- interstitial O₂ in amorphous In-Zn-O (In:Zn = 1:3): HISS (remark: a learned potential made the glass; not checked against measurements, and a related check on crystals missed) standard deviation over sites beside voids of the effective correlation energy U 0.41 eV
- (O₂)_i in amorphous In–Ga–Zn–O (In:Ga:Zn = 2:1:2): HISS (remark: a learned potential made the glass; not checked against measurements, and a related check on crystals missed) standard deviation over sites beside voids of the effective correlation energy U 0.24 eV
- (O₂)_i in amorphous In–Ga–Zn–O (In:Ga:Zn = 10:1:1): HISS (remark: a learned potential made the glass; not checked against measurements, and a related check on crystals missed) standard deviation over sites beside voids of the effective correlation energy U 0.42 eV
- (O₂)_i in amorphous In–Ga–Zn–O (In:Ga:Zn = 1:1:2): DFT-r2SCAN (remark: a learned potential made the glass; not checked against measurements, and a related check on crystals missed) standard deviation over sites beside voids of the effective correlation energy U 0.35 eV